DFT results

Calculations on a Zn atom (bonded to 4 O; to 3 O without the defect; 3.04 Å from the defect) at an O vacancy holding one H (charge -1; as H on metal; the missing O was bonded to 1 In, 1 Ga and 1 Zn; nearest metals Zn at 1.6 Å, In at 2.0 Å, Ga at 2.5 Å, Zn at 3.1 Å and Zn at 3.5 Å) in amorphous InGaZnO4 (cooled at 270 K/ps) with LAK on r2SCAN geometries (remark: such values missed their lab check; a learned potential made the glass; it may ionize in a larger cell; metals trap two of the electrons, and in HSE06 such forms are almost never as stable as charge +1; includes a lasting rearrangement of the glass) yield a C_Q(⁶⁷Zn) of 15.6 MHz.